We ran r2SCAN with HSE06 band edges on substitutional C on the O site in wurtzite BeO in No. 186 and found that its zero-phonon transition energy for hole capture by the q = -2 defect is 5.15 eV, its reorganisation energy λ for hole capture by a centre of charge -2 is 1.36 eV, its average phonon energy for hole capture in charge state -2 is 117 meV, its lower bound to the Huang-Rhys S factor for hole capture at a centre in charge state -2 is 11.6, its classical barrier ΔE_b for non-radiative hole capture in the -2 charge state is 2.65 eV and its emission maximum assuming radiative hole capture by a center of charge -2 is 3.79 eV.